Computed values

Compound & System & Functional & Remark & Thermodynamic transition level ε(+3/+2) relative to the valence band maximum of amorphous Hf$_{0.5}$Zr$_{0.5}$O$_2$ [eV] & Thermodynamic transition level ε(+2/+1) relative to the valence band maximum of amorphous Hf$_{0.5}$Zr$_{0.5}$O$_2$ [eV] \\
\hline
defect complex of an oxygen vacancy and an added hydrogen atom near the a-Hf$_{0.5}$Zr$_{0.5}$O$_2$/a-SiO$_2$ heterointerface & a-Hf$_{0.5}$Zr$_{0.5}$O$_2$ side of interface 1, d = 0.3 Å & hybrid DFT (HSE06) & one site in one model; a metastable level; the passivant doesn't stay bonded at the defect; includes a wider rearrangement of the stack; this method missed its lab check & 4.89 & 0.28 \\